DFT results

When a Pca2_1 Hf0.5Zr0.5O2 (001) slab in vacuum (6 cation layers) (polar axis c, Hf and Zr in alternate planes, with 2 H2O taken up on each face per 26 Å² cell, faces named by its polarization as cut) is calculated with HSE06 on r2SCAN+rVV10 geometries (remark: not checked against measurements; the film left that phase as it relaxed, and what it became depends on the search; sensitive to the arrangement of H), the vacuum level at the polarization's positive face minus that at its negative face is 0.00 eV. When a Pca2_1 ZrO2 (001) slab in vacuum (6 cation layers) (polar axis c, with 1 × (Cl⁻ added on the positive face and H⁺ added on the negative face) per 27 Å² cell) is calculated with r2SCAN on r2SCAN+rVV10 geometries (remark: not checked against measurements; sensitive to the arrangement of H), the vacuum level at the polarization's positive face minus that at its negative face is 0.31 eV.